Computed values

We ran RPBE on rescaled rev-vdW-DF2 geometries on a layer of F atoms adsorbed on the Ru(0001) surface (5.2 fluorine atoms per square nanometer) (remark: the same calculation in rev-vdW-DF2 missed its lab check on pure metals) and found that its E_ads per F atom vs. gas-phase HF − ½ H2, negative when exothermic is -0.14 eV.